Computed values

Task: estimate the GGA-PBEsol result for Zr₆PtSb₂ [P6̄2m, #189] (+1.2% biaxial strain in the (11-20) plane) (remark: without LO-TO splitting).
Answer: highest zone-center phonon 222 cm⁻¹